Simulation summary

| crystal | case | method | e²qQ/h for ¹⁷O [MHz] | N↑ − N↓ in the atom's Voronoi cell [electrons] |
|---|---|---|---|---|
| baddeleyite-type HfO2 | Hf-site Tc, charge 0, spin 3/2, about C1 symmetry, nucleus: O with 1 Tc at 2.13 Å and 3 Hf at 2.15 to 2.27 Å, 2.13 Å from the atom with the most spin | r2SCAN on HSE06 geometries | -1.88 | 0.061 |